According to r²SCAN+rVV10 shifted to the HSE06 gap, NpRb2S4 [#139] has a n_⊥c (λ = 589 nm) of 1.79 and a n (E ∥ c, λ = 589 nm) of 2.64. At the r²SCAN+U shifted to the HSE06 gap level, Co3F4O2 [#2] shows a refractive index for 589 nm light polarised at an angle of 43° to the a-axis of 1.77, a refractive index n at 43° from [010] (λ = 589 nm) of 2.32 and a n at 589 nm along the indicatrix axis 44° from the crystallographic c axis of 2.90. According to r²SCAN+rVV10 shifted to the HSE06 gap, Mg2TeSe [I-42d] has a n_⊥c (λ = 589 nm) of 2.32 and a n (E ∥ c, λ = 589 nm) of 2.31. At the r²SCAN shifted to the HSE06 gap level, Ac2AlKO5 [#140] shows a n_⊥c (λ = 589 nm) of 1.92 and a n (E ∥ c, λ = 589 nm) of 1.86. According to r²SCAN+U shifted to the HSE06 gap, K2NiPd2O6 [C2/m] has a refractive index along c* at a wavelength of 589 nm of 2.17, a refractive index for 589 nm light polarised at an angle of 3° to the a-axis of 2.61 and a refractive index n at 3° from [010] (λ = 589 nm) of 2.62. According to r²SCAN shifted to the HSE06 gap with spin–orbit coupling, Br10O4Pb9 [#85] has a n_⊥c (λ = 589 nm) of 2.54 and a n (E ∥ c, λ = 589 nm) of 2.44. According to r²SCAN+U+rVV10 shifted to the HSE06 gap, I6MnRb2Sn [#148] has a n_⊥c (λ = 589 nm) of 2.46 and a n (E ∥ c, λ = 589 nm) of 2.41. According to r²SCAN shifted to the HSE06 gap, CaCu2O4 [#53] has a n (E ∥ a, λ = 589 nm) of 2.93, a n (E ∥ b, λ = 589 nm) of 2.21 and a n (E ∥ c, λ = 589 nm) of 2.70. According to r²SCAN shifted to the HSE06 gap, B10CdLa2O19 [#5] has a n (E ∥ b, λ = 589 nm) of 1.69, a refractive index for 589 nm light polarised at an angle of 38° to the a-axis of 1.71 and a n at 589 nm along the indicatrix axis 40° from the crystallographic c axis of 1.75. At the r²SCAN shifted to the HSE06 gap level, LiO2Pr [#14] shows a n (E ∥ c, λ = 589 nm) of 1.99, a n(589 nm) for E ⊥ bc of 2.01 and a n (E ∥ b, λ = 589 nm) of 2.02. At the r²SCAN+rVV10 shifted to the HSE06 gap level, AgBr6Cu [#2] shows a refractive index n at 24° from [010] (λ = 589 nm) of 0.76, a n at 589 nm along the indicatrix axis 51° from the crystallographic c axis of 1.97 and a refractive index for 589 nm light polarised at an angle of 37° to the a-axis of 2.59. According to r²SCAN+rVV10 shifted to the HSE06 gap, Nd2Rb3S6Tb [#12] has a refractive index along c* at a wavelength of 589 nm of 2.18, a n (E ∥ b, λ = 589 nm) of 2.31 and a n (E ∥ a, λ = 589 nm) of 2.31.